We ran r2SCAN+rVV10 on a free-standing (001) film of 4 cation layers cut from polar orthorhombic (Pca21) HfO2 (polar axis c, with 2 H2O taken up on each face per 26 Å² cell) (remark: not checked against measurements; it may have no barrier to the lower form; only metastable) and found that its ECN of cation layer 1 from the P+ surface is 6.7, its ECN of cation layer 2 from the P+ surface is 6.4, its ECN of cation layer 3 from the P+ surface is 6.5 and its ECN of cation layer 4 from the P+ surface is 6.7.
We ran HSE06 on r2SCAN geometries on an O atom (bonded to 3 In; 2.86 Å from the defect) at interstitial H (charge +1; as a hydroxyl; nearest metals Zn at 2.4 Å, Zn at 2.5 Å, In at 2.7 Å, Ga at 3.5 Å and In at 3.6 Å) in amorphous InGaZnO4 of low density (5.24 g/cm³) (remark: such values missed their lab check; a learned potential made the glass) and found that its ¹⁷O quadrupolar coupling constant C_Q is 5.90 MHz.
When an F atom (bonded to Si of the surface) of reacted XeF2 (split into Xe (with no bond to the surface), CH3F (with CH3 from the slab, with no bond to the surface) and F (on Si)) on amorphous SiO2 with 4.1 Si-CH3 per nm² (coverage 0.69 per nm²) is calculated with r2SCAN ΔSCF on r2SCAN+rVV10 geometries (remark: not checked against measurements; one small patch, and a learned potential made the glass; other products may be lower), the ΔE$_{B}$(F 1s) relative to Xe-bonded F in XeF$_{2}$ gas is 0.26 eV, the initial-state contribution to the F 1s core-level shift relative to F bonded to Xe in gas-phase XeF$_{2}$ is -0.16 eV and the final-state component ΔE$_{final}$ of the F 1s shift from F bonded to Xe in XeF$_{2}$ gas is 0.42 eV.